Computed values

scalar-relativistic r2SCAN run on O + Ru system (two neutral atoms in free space), lowest electronic state found, the interaction energy over the bare nuclei's repulsion (remark: not checked against measurements) finished: screening function φ(1 Å) = 0.00647, screening function φ(1.1 Å) = 0.00355, screening function φ(1.2 Å) = 0.00160, screening function φ(1.3 Å) = 0.000313, screening function φ(1.4 Å) = -0.000580, screening function φ(1.5 Å) = -0.00121
scalar-relativistic r2SCAN run on an isolated pair of neutral V and Ru atoms, lowest electronic state found, the interaction energy over the bare nuclei's repulsion (remark: not checked against measurements; r2SCAN's free V atom has a configuration that isn't the lowest in CCSD(T)) finished: screening function φ(0.9 Å) = 0.0103, screening function φ(1 Å) = 0.00659, screening function φ(1.1 Å) = 0.00414, screening function φ(1.2 Å) = 0.00248, screening function φ(1.3 Å) = 0.00133, screening function φ(1.4 Å) = 0.000559
scalar-relativistic r2SCAN run on S + Kr system (two neutral atoms in free space), lowest electronic state found, the interaction energy over the bare nuclei's repulsion (remark: not checked against measurements) finished: screening function φ(1.8 Å) = 0.000802, screening function φ(2 Å) = 0.000425, screening function φ(2.2 Å) = 0.000310, screening function φ(2.4 Å) = 0.000273, screening function φ(2.6 Å) = 0.000139, screening function φ(2.8 Å) = 6.54e-05
scalar-relativistic r2SCAN run on Cu + Cd system (two neutral atoms in free space), lowest electronic state found, the interaction energy over the bare nuclei's repulsion (remark: not checked against measurements) finished: screening function φ(1.3 Å) = 0.00258, screening function φ(1.4 Å) = 0.00175, screening function φ(1.5 Å) = 0.00117, screening function φ(1.6 Å) = 0.000760, screening function φ(1.8 Å) = 0.000279, screening function φ(2 Å) = 4.82e-05
scalar-relativistic r2SCAN run on Rh + Lu system (two neutral atoms in free space), lowest electronic state found, the interaction energy over the bare nuclei's repulsion (remark: not checked against measurements) finished: screening function φ(1.4 Å) = 0.000725, screening function φ(1.5 Å) = 0.000388, screening function φ(1.6 Å) = 0.000159, screening function φ(1.8 Å) = -9.64e-05, screening function φ(2 Å) = -0.000200
scalar-relativistic r2SCAN run on La + Lu system (two neutral atoms in free space), lowest electronic state found, the interaction energy over the bare nuclei's repulsion (remark: not checked against measurements; r2SCAN's free La atom has a configuration that isn't the lowest in CCSD(T)) finished: screening function φ(1.1 Å) = 0.00352, screening function φ(1.2 Å) = 0.00251, screening function φ(1.3 Å) = 0.00178, screening function φ(1.4 Å) = 0.00126, screening function φ(1.5 Å) = 0.000881, screening function φ(1.6 Å) = 0.000613
scalar-relativistic r2SCAN run on C + Y system (two neutral atoms in free space), lowest electronic state found, the interaction energy over the bare nuclei's repulsion (remark: not checked against measurements) finished: screening function φ(0.4 Å) = 0.115, screening function φ(0.45 Å) = 0.0936, screening function φ(0.5 Å) = 0.0773, screening function φ(0.6 Å) = 0.0542, screening function φ(0.7 Å) = 0.0381, screening function φ(0.8 Å) = 0.0260
scalar-relativistic r2SCAN run on Ag + Sb system (two neutral atoms in free space), lowest electronic state found, the interaction energy over the bare nuclei's repulsion (remark: not checked against measurements) finished: screening function φ(0.35 Å) = 0.0916, screening function φ(0.4 Å) = 0.0725, screening function φ(0.45 Å) = 0.0591, screening function φ(0.5 Å) = 0.0489, screening function φ(0.6 Å) = 0.0334, screening function φ(0.7 Å) = 0.0225
scalar-relativistic r2SCAN run on Zn + Lu system (two neutral atoms in free space), lowest electronic state found, the interaction energy over the bare nuclei's repulsion (remark: not checked against measurements) finished: screening function φ(2.4 Å) = 1.47e-05, screening function φ(2.6 Å) = -2.05e-05, screening function φ(2.8 Å) = -3.69e-05
scalar-relativistic r2SCAN run on an isolated pair of neutral Ne and Zr atoms, lowest electronic state found, the interaction energy over the bare nuclei's repulsion (remark: not checked against measurements) finished: screening function φ(0.5 Å) = 0.0721, screening function φ(0.6 Å) = 0.0492, screening function φ(0.7 Å) = 0.0329
scalar-relativistic r2SCAN run on Cl + Co system (two neutral atoms in free space), lowest electronic state found, the interaction energy over the bare nuclei's repulsion (remark: not checked against measurements) finished: screening function φ(0.5 Å) = 0.0666, screening function φ(0.6 Å) = 0.0457, screening function φ(0.7 Å) = 0.0294
scalar-relativistic r2SCAN run on an isolated pair of neutral B and K atoms, lowest electronic state found, the interaction energy over the bare nuclei's repulsion (remark: not checked against measurements) finished: screening function φ(0.3 Å) = 0.218, screening function φ(0.35 Å) = 0.177, screening function φ(0.4 Å) = 0.145, screening function φ(0.45 Å) = 0.122, screening function φ(0.5 Å) = 0.104, screening function φ(0.6 Å) = 0.0792
scalar-relativistic r2SCAN run on an isolated pair of neutral Y and Mo atoms, lowest electronic state found, the interaction energy over the bare nuclei's repulsion (remark: not checked against measurements) finished: screening function φ(0.3 Å) = 0.127, screening function φ(0.35 Å) = 0.0997, screening function φ(0.4 Å) = 0.0810, screening function φ(0.45 Å) = 0.0647, screening function φ(0.5 Å) = 0.0514, screening function φ(0.6 Å) = 0.0341
scalar-relativistic r2SCAN run on an isolated pair of neutral Mn and Cd atoms, lowest electronic state found, the interaction energy over the bare nuclei's repulsion (remark: not checked against measurements) finished: screening function φ(1.3 Å) = 0.00322, screening function φ(1.4 Å) = 0.00237, screening function φ(1.5 Å) = 0.00172, screening function φ(1.6 Å) = 0.00123, screening function φ(1.8 Å) = 0.000626, screening function φ(2 Å) = 0.000313
scalar-relativistic r2SCAN run on P + Cr system (two neutral atoms in free space), lowest electronic state found, the interaction energy over the bare nuclei's repulsion (remark: not checked against measurements) finished: screening function φ(1.1 Å) = 0.00850, screening function φ(1.2 Å) = 0.00587, screening function φ(1.3 Å) = 0.00400, screening function φ(1.4 Å) = 0.00252, screening function φ(1.5 Å) = 0.00141, screening function φ(1.6 Å) = 0.000600
scalar-relativistic r2SCAN run on Pd + Te system (two neutral atoms in free space), lowest electronic state found, the interaction energy over the bare nuclei's repulsion (remark: not checked against measurements) finished: screening function φ(0.35 Å) = 0.0915, screening function φ(0.4 Å) = 0.0723, screening function φ(0.45 Å) = 0.0589, screening function φ(0.5 Å) = 0.0487, screening function φ(0.6 Å) = 0.0333, screening function φ(0.7 Å) = 0.0224
scalar-relativistic r2SCAN run on Mn + Pb system (two neutral atoms in free space), lowest electronic state found, the interaction energy over the bare nuclei's repulsion (remark: not checked against measurements) finished: screening function φ(0.8 Å) = 0.0128, screening function φ(0.9 Å) = 0.00899
scalar-relativistic r2SCAN run on Kr + Sb system (two neutral atoms in free space), lowest electronic state found, the interaction energy over the bare nuclei's repulsion (remark: not checked against measurements) finished: screening function φ(0.3 Å) = 0.123, screening function φ(0.35 Å) = 0.0979, screening function φ(0.4 Å) = 0.0783, screening function φ(0.45 Å) = 0.0622, screening function φ(0.5 Å) = 0.0505, screening function φ(0.6 Å) = 0.0348
scalar-relativistic r2SCAN run on Xe + W system (two neutral atoms in free space), lowest electronic state found, the interaction energy over the bare nuclei's repulsion (remark: not checked against measurements; lacks spin-orbit coupling, which matters here) finished: screening function φ(3.25 Å) = -8.13e-07
scalar-relativistic r2SCAN run on Cu + Cs system (two neutral atoms in free space), lowest electronic state found, the interaction energy over the bare nuclei's repulsion (remark: not checked against measurements) finished: screening function φ(1.4 Å) = 0.00166, screening function φ(1.5 Å) = 0.00114, screening function φ(1.6 Å) = 0.000774, screening function φ(1.8 Å) = 0.000320, screening function φ(2 Å) = 8.4e-05, screening function φ(2.2 Å) = -4.67e-05
scalar-relativistic r2SCAN run on an isolated pair of neutral Ti and Y atoms, lowest electronic state found, the interaction energy over the bare nuclei's repulsion (remark: not checked against measurements) finished: screening function φ(0.25 Å) = 0.183, screening function φ(0.3 Å) = 0.145, screening function φ(0.35 Å) = 0.116, screening function φ(0.4 Å) = 0.0913, screening function φ(0.45 Å) = 0.0731, screening function φ(0.5 Å) = 0.0598
scalar-relativistic r2SCAN run on C + Na system (two neutral atoms in free space), lowest electronic state found, the interaction energy over the bare nuclei's repulsion (remark: not checked against measurements) finished: screening function φ(0.3 Å) = 0.233, screening function φ(0.35 Å) = 0.193, screening function φ(0.4 Å) = 0.158, screening function φ(0.45 Å) = 0.129, screening function φ(0.5 Å) = 0.105, screening function φ(0.6 Å) = 0.0703
scalar-relativistic r2SCAN run on an isolated pair of neutral Hf and Ta atoms, lowest electronic state found, the interaction energy over the bare nuclei's repulsion (remark: not checked against measurements; lacks spin-orbit coupling, which matters here) finished: screening function φ(1.8 Å) = 2.67e-05, screening function φ(2 Å) = -4.94e-05, screening function φ(2.2 Å) = -8.83e-05
scalar-relativistic r2SCAN run on an isolated pair of neutral Ar and Sr atoms, lowest electronic state found, the interaction energy over the bare nuclei's repulsion (remark: not checked against measurements) finished: screening function φ(0.6 Å) = 0.0451, screening function φ(0.7 Å) = 0.0332, screening function φ(0.8 Å) = 0.0251, screening function φ(0.9 Å) = 0.0190, screening function φ(1 Å) = 0.0142, screening function φ(1.1 Å) = 0.0108
scalar-relativistic r2SCAN run on an isolated pair of neutral Ga and Xe atoms, lowest electronic state found, the interaction energy over the bare nuclei's repulsion (remark: not checked against measurements) finished: screening function φ(2.2 Å) = 0.000231, screening function φ(2.4 Å) = 0.000124, screening function φ(2.6 Å) = 6.29e-05, screening function φ(2.8 Å) = 2.84e-05, screening function φ(3 Å) = 9.79e-06, screening function φ(3.25 Å) = -1.19e-06
scalar-relativistic r2SCAN run on Cd + Re system (two neutral atoms in free space), lowest electronic state found, the interaction energy over the bare nuclei's repulsion (remark: not checked against measurements) finished: screening function φ(0.4 Å) = 0.0618, screening function φ(0.45 Å) = 0.0481, screening function φ(0.5 Å) = 0.0379, screening function φ(0.6 Å) = 0.0247, screening function φ(0.7 Å) = 0.0165, screening function φ(0.8 Å) = 0.0111
scalar-relativistic r2SCAN run on Ag + Lu system (two neutral atoms in free space), lowest electronic state found, the interaction energy over the bare nuclei's repulsion (remark: not checked against measurements) finished: screening function φ(0.4 Å) = 0.0626, screening function φ(0.45 Å) = 0.0488, screening function φ(0.5 Å) = 0.0381, screening function φ(0.6 Å) = 0.0243, screening function φ(0.7 Å) = 0.0161, screening function φ(0.8 Å) = 0.0107
scalar-relativistic r2SCAN run on I + Ba system (two neutral atoms in free space), lowest electronic state found, the interaction energy over the bare nuclei's repulsion (remark: not checked against measurements) finished: screening function φ(0.8 Å) = 0.0151, screening function φ(0.9 Å) = 0.0110, screening function φ(1 Å) = 0.00810, screening function φ(1.1 Å) = 0.00610, screening function φ(1.2 Å) = 0.00468, screening function φ(1.3 Å) = 0.00362
scalar-relativistic r2SCAN run on F + Ta system (two neutral atoms in free space), lowest electronic state found, the interaction energy over the bare nuclei's repulsion (remark: not checked against measurements) finished: screening function φ(0.5 Å) = 0.0503, screening function φ(0.6 Å) = 0.0327, screening function φ(0.7 Å) = 0.0211
scalar-relativistic r2SCAN run on an isolated pair of neutral S and As atoms, lowest electronic state found, the interaction energy over the bare nuclei's repulsion (remark: not checked against measurements) finished: screening function φ(1.1 Å) = 0.00824, screening function φ(1.2 Å) = 0.00564, screening function φ(1.3 Å) = 0.00361, screening function φ(1.4 Å) = 0.00207, screening function φ(1.5 Å) = 0.000951, screening function φ(1.6 Å) = 0.000154
scalar-relativistic r2SCAN run on an isolated pair of neutral Li and W atoms, lowest electronic state found, the interaction energy over the bare nuclei's repulsion (remark: not checked against measurements; lacks spin-orbit coupling, which matters here) finished: screening function φ(2.2 Å) = -0.000504
scalar-relativistic r2SCAN run on Xe + Hf system (two neutral atoms in free space), lowest electronic state found, the interaction energy over the bare nuclei's repulsion (remark: not checked against measurements) finished: screening function φ(0.9 Å) = 0.00762, screening function φ(1 Å) = 0.00549, screening function φ(1.1 Å) = 0.00401